Calculated properties

Calculations on a Ga atom (bonded to 4 O; 3.74 Å from the defect) at an O vacancy (charge +2; the missing O was bonded to 1 Ga and 3 Zn; nearest metals Zn at 2.1 Å, Zn at 2.2 Å, Zn at 2.3 Å, Ga at 2.4 Å and Zn at 3.5 Å) in a-Ga-Zn-O (cation ratio Ga:Zn = 1:5) with r2SCAN (remark: not checked against measurements; a learned potential made the glass; includes a lasting rearrangement of the glass; without the cell's charged background, about 0.2 eV higher per unit of positive charge; with the core hole its sign may differ) yield a Ga 1s binding energy shift in the initial-state approximation, relative to the Ga mean in the pristine film of 0.38 eV and a Ga 1s binding energy shift in the initial-state approximation, relative to the same atom without the defect of 0.05 eV. Calculations on a Ga atom (bonded to 4 O; 1.84 Å from the defect) at an O vacancy (charge +2; the missing O was bonded to 2 Ga and 2 Zn; nearest metals Ga at 1.8 Å, Zn at 2.3 Å, Zn at 2.6 Å, Ga at 2.6 Å and Zn at 3.0 Å) in amorphous Ga-Zn oxide (Ga:Zn = 2:1) with r2SCAN (remark: not checked against measurements; a learned potential made the glass; includes a lasting rearrangement of the glass; without the cell's charged background, about 0.2 eV higher per unit of positive charge; with the core hole its sign may differ) yield a Ga 1s binding energy shift in the initial-state approximation, relative to the Ga mean in the pristine film of 0.52 eV and a Ga 1s binding energy shift in the initial-state approximation, relative to the same atom without the defect of 0.50 eV. Calculations on a Ga atom (bonded to 4 O; 3.60 Å from the defect) at interstitial H (charge +1; as a hydroxyl; nearest metals Zn at 2.2 Å, In at 2.5 Å, In at 2.6 Å, Ga at 2.6 Å and In at 2.7 Å) in non-crystalline InGaZnO4 with r2SCAN (remark: not checked against measurements; a learned potential made the glass; without the cell's charged background, about 0.2 eV higher per unit of positive charge; with the core hole its sign may differ) yield a Ga 1s binding energy shift in the initial-state approximation, relative to the Ga mean in the pristine film of 0.02 eV and a Ga 1s binding energy shift in the initial-state approximation, relative to the same atom without the defect of 0.07 eV. Calculations on a Ga atom (with a share of the trapped electrons; neighbours O at 1.85, 1.96 and 1.98 Å; nearest metal Zn at 2.46 Å; 2.91 Å from the defect) at an O vacancy holding one H (charge -1; as H on metal; the missing O was bonded to 2 In and 1 Ga; nearest metals In at 1.9 Å, In at 2.1 Å, Ga at 2.9 Å, In at 3.1 Å and Ga at 3.2 Å) in a-InGaZnO (In:Ga:Zn = 4:2:3) with r2SCAN (remark: not checked against measurements; a learned potential made the glass; it may ionize in a larger cell; metals trap two of the electrons, and in HSE06 such forms are almost never as stable as charge +1; includes a lasting rearrangement of the glass; without the cell's charged background, about 0.2 eV higher per unit of positive charge; with the core hole its sign may differ) yield a Ga 1s binding energy shift in the initial-state approximation, relative to the Ga mean in the pristine film of 0.13 eV and a Ga 1s binding energy shift in the initial-state approximation, relative to the same atom without the defect of 0.13 eV. Calculations on a Ga atom (bonded to 4 O; 3.04 Å from the defect) at an O vacancy holding two H (charge +2; as one H on metal and a hydroxyl; the missing O was bonded to 4 Ga; nearest metals Ga at 1.8 Å, Ga at 2.0 Å, Ga at 2.2 Å, Ga at 2.2 Å and Ga at 3.3 Å) in a-In-Ga-O (cation ratio In:Ga = 1:2) with r2SCAN (remark: not checked against measurements; a learned potential made the glass; without the cell's charged background, about 0.2 eV higher per unit of positive charge; with the core hole its sign may differ) yield a Ga 1s binding energy shift in the initial-state approximation, relative to the Ga mean in the pristine film of 0.46 eV and a Ga 1s binding energy shift in the initial-state approximation, relative to the same atom without the defect of 0.30 eV. With r2SCAN, we obtain for a Ga atom (bonded to 4 O; 2.52 Å from the defect) at interstitial H (charge -1; as a hydroxyl; nearest metals Ga at 2.5 Å, Ga at 2.5 Å, Ga at 2.7 Å, Ga at 3.0 Å and Ga at 3.1 Å) in a-In-Ga-O (cation ratio In:Ga = 1:5) (remark: not checked against measurements; a learned potential made the glass; metals trap two of the electrons, and in HSE06 such forms are almost never as stable as charge +1; includes a lasting rearrangement of the glass; without the cell's charged background, about 0.2 eV higher per unit of positive charge; with the core hole its sign may differ) a Ga 1s binding energy shift in the initial-state approximation, relative to the Ga mean in the pristine film of 0.01 eV and a Ga 1s binding energy shift in the initial-state approximation, relative to the same atom without the defect of -0.03 eV. With r2SCAN, we obtain for a Ga atom (bonded to 4 O; 2.86 Å from the defect) at an O vacancy (charge +2; the missing O was bonded to 1 Ga and 2 Zn; nearest metals Zn at 2.5 Å, Zn at 2.5 Å, Ga at 2.9 Å, Ga at 3.1 Å and Ga at 3.4 Å) in a-Ga-Zn-O (cation ratio Ga:Zn = 1:2) (remark: not checked against measurements; a learned potential made the glass; includes a lasting rearrangement of the glass; without the cell's charged background, about 0.2 eV higher per unit of positive charge; with the core hole its sign may differ) a Ga 1s binding energy shift in the initial-state approximation, relative to the Ga mean in the pristine film of 0.36 eV and a Ga 1s binding energy shift in the initial-state approximation, relative to the same atom without the defect of 0.62 eV. With r2SCAN, we obtain for a Ga atom (bonded to 4 O; 3.80 Å from the defect) at interstitial H (charge -1; as a hydroxyl; nearest metals Ga at 2.4 Å, Zn at 2.6 Å, In at 2.9 Å, Zn at 3.0 Å and Zn at 3.0 Å) in a-InGaZnO (In:Ga:Zn = 1:3:2) (remark: not checked against measurements; a learned potential made the glass; metals trap two of the electrons, and in HSE06 such forms are almost never as stable as charge +1; includes a lasting rearrangement of the glass; without the cell's charged background, about 0.2 eV higher per unit of positive charge; with the core hole its sign may differ) a Ga 1s binding energy shift in the initial-state approximation, relative to the Ga mean in the pristine film of 0.36 eV and a Ga 1s binding energy shift in the initial-state approximation, relative to the same atom without the defect of 0.07 eV.